Calculated properties

Within RPBE at r2SCAN's lattice, the S_{O}–B_{Si} center in alpha-quartz SiO2 (P3221, No. 154) (q = -1, point group C1) is found to have a mean distance from B to 3 O neighbours (for the defect's B) of 1.456 Å.